crystal; space group; case; method; remark; surface energy γ [J m-2]
Pr5Si3; I4/mcm; (102) surface; DFT (r2SCAN); -; 0.9
Ga4GeSb2Se; I-42m; (101) surface; r2SCAN+rVV10; -; 0.7
ordered Cs₀.₇₅K₀.₂₅ (11-21); P6₃/mmc, No. 194; -; r2SCAN+rVV10; perhaps lowered by a distortion; 0.1
Fe4 Ni5 (201); P4/mmm, No. 123; -; DFT (r2SCAN); -; 2.5